Crystal; Space group; System; experimental value; Functional; Result
CH3/F-functionalized Si(111) (CH3:F = 2:1, ε = −3%); -; -; -; LDA; ΔE of the grafting reaction -0.164 eV per site
Zr2Pb2B; P-3m1, trigonal; -; -; r²SCAN; E_form -0.32 eV/atom
α-MgSO4; -; -; "density 2.96 g/cm³ (orthorhombic); MgSO4 (phase not stated): cohesive energy 2708.1 kJ/mol (enthalpy of atomisation at 298 K)"; r²SCAN; "calculated density 3.02 g/cm3; ΔE vs. competing phases -79 meV/atom; cohesive energy Ec 4.79 eV/atom"
Ba2PtH6; I4/mmm, tetragonal; -; -; r²SCAN; E_form -0.59 eV/atom
NdRhGe3; I4mm, tetragonal; (100) surface; -; RPBE; "RPBE-calculated hydrogen adsorption energy ΔE_H* -0.08 eV; *CH3 adsorption energy ΔE from RPBE 0.92 eV; energy of adsorption of H minus that of CH3 using the Hammer–Hansen–Nørskov revised PBE (RPBE) functional -1.00 eV"
SiC: 4H-SiC with 1 C, 1 N and 1 O added, and 2 Si removed, structure 1d9994; -; -; -; PBEsol; E_rel (start = 0) -0.40 eV
Zn2TeCl2; I-4m2; -; -; r2SCAN+rVV10; E_form -0.98 eV/atom
ZnTa2O6; P-31m, trigonal; -; ZnTa2O6 (Pbcn): band gap 4.36 eV; r²SCAN; calculated Eg (direct) 3.91 eV